Computed values

- the gas-phase dissociation MnS → Mn + S: ωB97M-V//ωB97X-D3(BJ) (remark: not checked against measurements) bond strength (BDE, 0 K) 2.72 eV
- gas-phase dissociation Si(nPr)(OMe)2 → Si(nPr)(OMe) + OCH3: CCSD(T)//ωB97X-D3(BJ) (remark: not checked against measurements) bond strength (BDE, 0 K) 3.38 eV
- cleavage of the GeF2–F bond in gas-phase GeF3: ωB97M-V//ωB97X-D3(BJ) (remark: not checked against measurements) bond strength (BDE, 0 K) 2.77 eV
- the gas-phase dissociation V(O)H2 → V(O)H + H: B2GP-PLYP-D3(BJ)//ωB97X-D3(BJ) (remark: not checked against measurements) bond strength (BDE, 0 K) 2.51 eV
- the gas-phase dissociation SiCl2(OtBu) → SiCl(OtBu) + Cl: r2SCAN-D4//ωB97X-D3(BJ) (remark: not checked against measurements) bond strength (BDE, 0 K) 3.06 eV
- vapor-phase W(CO)3(NH3) splitting into neutral W(CO)3 and NH3 fragments: ωB97M-V//ωB97X-D3(BJ) (remark: not checked against measurements) bond strength (BDE, 0 K) 1.60 eV
- gas-phase dissociation BMe2Et → BMeEt + CH3: CCSD(T)//ωB97X-D3(BJ) (remark: not checked against measurements) bond strength (BDE, 0 K) 4.39 eV
- gas-phase dissociation Re(OMe) → Re + OCH3: PBE0-D3(BJ)//ωB97X-D3(BJ) (remark: not checked against measurements) bond strength (BDE, 0 K) 2.80 eV
- cleavage of the SiHI2–Cl bond in gas-phase SiHClI2: PBE0-D3(BJ)//ωB97X-D3(BJ) (remark: not checked against measurements) bond strength (BDE, 0 K) 4.36 eV
- gas-phase dissociation BMe(OH2) → B(OH2) + CH3: r2SCAN-D4//ωB97X-D3(BJ) (remark: not checked against measurements) bond strength (BDE, 0 K) 3.56 eV
- gas-phase diatomic PCl dissociating to P + Cl: PBE0-D3(BJ)//ωB97X-D3(BJ) (remark: not checked against measurements) bond strength (BDE, 0 K) 3.47 eV
- vapor-phase TaCl2(OH) splitting into neutral TaCl2 and OH fragments: CCSD(T)//ωB97X-D3(BJ) (remark: not checked against measurements; a ground state's spin is unsure) bond strength (BDE, 0 K) 5.43 eV
- gas-phase dissociation Mo(NtBu)2(NH2) → Mo(NtBu)(NH2) + NtBu: ωB97M-V//ωB97X-D3(BJ) (remark: not checked against measurements) bond strength (BDE, 0 K) 4.65 eV
- gas-phase dissociation InMe2Br → InMe2 + Br: PBE0-D3(BJ)//ωB97X-D3(BJ) (remark: not checked against measurements) bond strength (BDE, 0 K) 3.78 eV
- cleavage of the SeO2–F bond in gas-phase SeO2F: CCSD(T)//ωB97X-D3(BJ) (remark: not checked against measurements) bond strength (BDE, 0 K) 1.68 eV
- gas-phase dissociation Ru(Me-amd)(CO)2 → Ru(Me-amd)(CO) + CO, Me-amd: N,N'-dimethylacetamidinato: PBE0-D3(BJ)//ωB97X-D3(BJ) (remark: not checked against measurements) bond strength (BDE, 0 K) 2.45 eV